Within r2SCAN, a Ti5NbC6(010) slab (C2/m, #12) (9.2-Å-thick slab) is found to have an electronic DOS in a window of about ±0.2 eV centered on the Fermi energy of 0.362 states/eV per atom.
A thin (10-10)-oriented layer of PdGdSb (t ≈ 8 Å, outermost Pd atoms replaced with Pt) was studied in HSE06, where its electronic DOS in a window of about ±0.2 eV centered on the Fermi energy equals 0.263 states/eV per atom, its spin polarization near the Fermi level equals 37.19 % and its largest local magnetic moment (spin contribution) equals 7.199 Bohr magnetons.
Within r2SCAN+D3(BJ), the (100) surface of Rb3O4F (I4/mmm) (8.1 Å film) is found to have an electronic DOS in a window of about ±0.2 eV centered on the Fermi energy of 1.545 states/eV per atom.
A thin (100)-oriented layer of Sn4Rh3 (t ≈ 12 Å, outermost Rh atoms replaced with Co) was studied in HSE06, where its electronic DOS in a window of about ±0.2 eV centered on the Fermi energy equals 0.415 states/eV per atom, its spin polarization near the Fermi level equals 15.14 % and its largest local magnetic moment (spin contribution) equals 1.818 Bohr magnetons.
Within PBEsol, La5PSb4 (I4/mmm, #139) is found to have an electronic DOS in a window of about ±0.2 eV centered on the Fermi energy of 0.138 states/eV per atom, a shear modulus (VRH average) of 32.96 GPa, a Young's modulus (Voigt–Reuss–Hill average) of 83.51 GPa, a C11 of 101.3 GPa, a C12 of 60.88 GPa and a C13 of 15.82 GPa.
Within PBEsol, a (110) film of Zr3Te (about 10 Å thick) is found to have an electronic DOS in a window of about ±0.2 eV centered on the Fermi energy of 1.130 states/eV per atom.
A thin (0001)-oriented layer of Co4Fe (~8 Å thick ({111} of the parent cubic lattice), outermost Co replaced by Mn) was studied in rev-vdW-DF2+SOC, where its electronic DOS in a window of about ±0.2 eV centered on the Fermi energy equals 0.917 states/eV per atom, its largest local magnetic moment (spin contribution) equals 3.738 Bohr magnetons and its largest absolute orbital contribution to an atom's magnetic moment equals 0.066 Bohr magnetons.
a Zn2AgPt2(100) slab (P4/mbm, #127) (11.0-Å-thick slab) was studied in SCAN+rVV10, where its electronic DOS in a window of about ±0.2 eV centered on the Fermi energy equals 0.242 states/eV per atom.